We ran RPBE//rev-vdW-DF2 on the reaction MoO2Cl2* → MoO2Cl* + Cl* on Mo(111) (remark: the barrier may be too low, as DFT didn't follow the whole path; it probably has a faster way to split; the top lies below the separated reactants or products) and found that its intrinsic activation energy of the surface step, from the adsorbed reactant is -0.01 eV and its ETS relative to the gas-phase reactant is -4.27 eV.
When an unsupported (011) nanosheet comprising 8 cationic layers of orthorhombic Pca21-ZrO2 (polar axis c, with 2 H2O taken up on each face per 38 Å² cell) is calculated with r²SCAN+rVV10 (remark: not checked against measurements; it may have no barrier to the lower form; only metastable), the effective coordination number (ECN) in cation layer 7, counting from the positively polarised face is 6.4 and the effective coordination number (ECN) in cation layer 8, counting from the positively polarised face is 6.3.
We ran PBEsol ΔSCF on r²SCAN+rVV10 geometries on a Mo atom (in Cl3HMoO; bonded to O and 3 Cl, and to O of the surface) of the adsorbed product of the step O-MoCl4* + H2O → O-MoCl3(OH)* + HCl (earlier: MoCl5 binds at O-H and loses Cl as HCl) on hydroxylated α-Al2O3(0001) surface with 15.3 bridging OH groups per nm² (coverage 0.73 per nm²) (remark: not checked against measurements; the product may have lower forms; less sure, as electrons probably drifted into a level that the hole pulls down; about the mean of a spin-split line; functionals disagree widely; less sure for a transition metal in a compound) and found that its core-level Mo 3d5/2 binding-energy shift (relative to Mo bonded to 6 C in gaseous hexacarbonylmolybdenum) is 0.70 eV.
When brookite TiO2 with 1 Al for Ti and 1 Sb for Ti in 16 formula units (lowest arrangement found, stress-free) is calculated with r²SCAN+rVV10 (remark: this method missed its lab check; these methods wrongly put other TiO2 phases below rutile; the brookite cell's phonons weren't tested), the E − E_rutile is 10.0 meV per formula unit.